DFT results

- zinc-blende GaAs (F-43m, no. 216), Sn incorporated on the Ga sublattice (SnGa), charge +1: PBEsol isotropic on-site force constant of Sn 10.7 eV/Å²
- monoclinic HfO<sub>2</sub>, Sn incorporated on the Hf sublattice (SnHf), charge -2: HSE06 on-site IFC of Sn (softest axis) 10.8 eV/Å², Sn self-force constant in the principal direction of intermediate stiffness 13.3 eV/Å², on-site force constant of Sn along the stiffest direction 15.1 eV/Å²
- w-AlN, Sn incorporated on the Al sublattice (SnAl), charge +1: r2SCAN on-site IFC of Sn (softest axis) 25.6 eV/Å², Sn self-force constant in the principal direction of intermediate stiffness 28.9 eV/Å², on-site force constant of Sn along the stiffest direction 28.9 eV/Å²